DFT-r2SCAN predicts that Si on Al's site at the top of the slip by 1/6[11-2] on (111) in Al (Fm-3m) (remark: not checked against measurements) has a segregation energy (on the site nearest the fault plane, negative if bound) of -0.079 eV and a change in the fault energy per 1% of sites (estimated for a dilute random solution) of -4.7 mJ/m².